Simulation summary

S diffusion along the Σ7 (321)[-111] symmetric tilt grain boundary in fcc Cu
functional: DFT-r2SCAN
remark: this method missed its lab check; may depend on the cell's width
migration activation energy Em of interstitial(cy) S parallel to [1̄11]: 0.95 eV
migration activation energy Em of interstitial(cy) S parallel to [14̄5]: 0.95 eV